With DFT-r2SCAN, we obtain for Hf2PtCu3 (space group P4mm) a bulk modulus B$_{0}$ of 162 GPa.
Calculations on Sc$_{5}$TiRu$_{6}$ (space group Immm) with DFT-r2SCAN yield an imaginary part of the interband dielectric function at 0.5 eV of 29, an imaginary part of the interband dielectric function at 0.75 eV of 15, an imaginary part of the interband dielectric function at 1 eV of 5.7, an imaginary part of the interband dielectric function at 1.25 eV of 3.1, an imaginary part of the interband dielectric function at 1.5 eV of 6.2 and an imaginary part of the interband dielectric function at 2 eV of 13.